Calculated properties

r2SCAN run on RbTlAu2I4 [I222, orthorhombic] finished: calculated minimum direct energy gap = 3.047 eV
PBEsol run on CsMnInCl6 [P312], (11-20) surface, 6.5 Å film finished: ionization potential = 5.99 eV
optB88-vdW run on Ti6IrPd [Pm-3, cubic], substitutional Ag on the Ir site, 1 in 4 finished: electronic DOS in a window of about ±0.4 eV centered on the Fermi energy = 1.379 states/eV per atom
HSE06 run on SrPb2F6 [Immm], (001) surface, 18.6 Å film finished: calculated minimum direct energy gap = 5.927 eV
optB86b-vdW run on In5Al2As7 [P1], neutral In-on-As antisite (site 6 of 7), 28-atom cell, from the pure elements (remark: doubtful: it includes the strain energy of another functional's geometry) finished: E_form = 2.28 eV
r2SCAN+D3(BJ)-ATM run on La2AsSb [P4/mmm, tetragonal], (110) surface, 18.9 Å film finished: WF = 3.96 eV
TM run on Pt3TeSe4S [Cm, monoclinic] (remark: doubtful: it includes the strain energy of another functional's geometry) finished: formation energy = -0.35 eV/atom
r2SCAN run on MgNi3B [Pm-3m], neutral B vacancy, 35-atom cell finished: average nearest-neighbor outward relaxation at the defect site = -0.142 Å, max. displacement of host atoms = 0.168 Å
r2SCAN run on Ti3WCu2 [P4/mmm], Pd substituting for Cu, 12.5% Pd finished: electronic DOS in a window of about ±0.4 eV centered on the Fermi energy = 1.057 states/eV per atom
HSE06 run on MgFeF4 [C2/c], Cl substituting for F (next to 1 Fe and 2 Mg), 1 in 16 finished: calculated energy gap between occupied and unoccupied states = 3.927 eV, total spin moment per cell = 16 μ_B, largest on-site spin moment = 3.603 μ_B
HSEsol run on Hf4VGa3 [I4/mcm, tetragonal] finished: electronic DOS in a window of about ±0.4 eV centered on the Fermi energy = 0.715 states/eV per atom
HSE06 run on EuZn2Sn2 [P4/nmm, tetragonal], (100) surface, 9.1 Å film finished: calculated E_g = 0.00 eV
vdW-DF3-opt2 run on CaMgAgGa [F-43m, cubic], (110) surface, 9.8 Å film finished: WF = 3.36 eV
r2SCAN run on Sc4CSn2 [I4/mmm, tetragonal], (001) surface, 14.8 Å film finished: mean NN distance = 2.483 Å, film thickness (nucleus to nucleus) = 11.96 Å, min. internuclear distance = 2.225 Å
PBEsol run on PuCl3 [P6_3/m, hexagonal], (0001) surface, 4.2 Å film finished: largest on-site spin moment = 4.678 μ_B
r2SCAN+rVV10 run on Ag3Sn [Pm-3m, cubic] (remark: doubtful) finished: electronic DOS in a window of about ±0.4 eV centered on the Fermi energy = 0.270 states/eV per atom